## hexagonal TaN [No. 189], diffusion of interstitial Fe
DFT-r2SCAN results
remark: not checked against measurements; may not be converged with the cell's size; a lower path may be missing
solution energy at the highest saddle point, relative to bulk Fe: 8.33 eV